Computed values

The (100) surface of CaAg2GaS4 [I-42m] (6.8 Å film) was studied in GGA-PBEsol, where its D(E) averaged from about 0.2 eV below to about 0.2 eV above E$_{F}$ equals 0.594 states/eV per atom.

The (110) surface plane of ordered InAs$_{0.4}$Sb$_{0.6}$ [No. 12] (7.8-Å-thick slab) was studied in DFT-LDA (remark: doubtful: the cells may differ in a second way, such as a distortion that only some of them made, so their differences needn't come from the stated change), where its D(E) averaged from about 0.2 eV below to about 0.2 eV above E$_{F}$ equals 0.204 states/eV per atom.

Within r²SCAN, the (001) surface plane of Sc$_{4}$CSn$_{2}$ [No. 139] (14.8-Å-thick slab) is found to have an E$_{vac}$ − E$_{VBM}$ of 3.70 eV.

InTaO4 [Pnc2] was studied in HSE, where its computed largest energy gap near the Fermi level equals 5.118 eV and its computed energy gap between occupied and unoccupied states equals 5.118 eV.

Within BEEF-vdW, the (110) surface plane of HfZr$_{4}$Zn [No. 123] (8.9-Å-thick slab) is found to have a vacuum work function of 4.12 eV.

Within HSE, the (100) surface plane of W$_{2}$B$_{3}$ [No. 44] (12.1-Å-thick slab) (remark: doubtful: it includes the strain energy of another functional's geometry) is found to have a surface formation energy of 3.63 J/m².

Cd at the Tl position in Fr$_{2}$AgTlI$_{6}$ [No. 225] (sublattice concentration 1/4) was studied in r²SCAN, where its cell parameter a equals 11.99 angstrom, its doped-site bond distance d$_{avg}$, averaged over the 6 nearest neighbours equals 3.015 angstrom and its atomic volume change ΔΩ/Ω$_{0}$ equals -1.105 %.

Within AM05, the (110) surface plane of chalcopyrite zinc tin nitride [No. 122] (5.0-Å-thick slab) is found to have an E$_{vac}$ − E$_{VBM}$ of 5.12 eV.

Ni$_{2}$Cu$_{13}$ [No. 2] was studied in GGA-PBEsol, where its θ$_{D}$^el equals 395.7 K.

RaGaAs [No. 156] was studied in GGA-PBEsol, where its G$_{Hill}$ equals 21.72 GPa, its Young's modulus (Voigt–Reuss–Hill average) equals 55.17 GPa, its elastic stiffness constant C$_{11}$ equals 65.97 GPa, its elastic stiffness constant C$_{12}$ equals 20.12 GPa, its elastic stiffness constant C$_{13}$ equals 32.33 GPa and its elastic stiffness constant C$_{33}$ equals 58.91 GPa.

Within GGA-PBEsol, the (001) surface plane of NbW$_{6}$Mo$_{5}$ [No. 71] (20.1-Å-thick slab) is found to have a surface formation energy of 3.39 J/m².

Mo at the Al position in V$_{3}$Al [No. 223] (sublattice concentration 1/8) was studied in r²SCAN, where its cell parameter a equals 4.787 angstrom, its doped-site bond distance d$_{avg}$, averaged over the 12 nearest neighbours equals 2.680 angstrom and its atomic volume change ΔΩ/Ω$_{0}$ equals 0.015 %.

Within PET-OMat-S+D3(BJ) (machine-learned potential), an atomically thin sheet of ordered SnS$_{0.5}$Se$_{1.5}$ [No. 8] (number of layers: 1) is found to have a cleavage energy E$_{cl}$ of 0.35 J/m².

Rh$_{2}$Pt$_{7}$ [No. 162] was studied in HSE (remark: doubtful: it includes the strain energy of another functional's geometry), where its formation energy from the elements equals 0.01 eV/atom.

ZnSiSb$_{2}$ [No. 122] was studied in GGA-PBEsol, where its atomic volume equals 27.0 Å³ per atom.

Within PET-OMAD-S (machine-learned potential), Ag$_{2}$SiSeTe$_{2}$ [No. 36] is found to have a bulk modulus K of 47 GPa.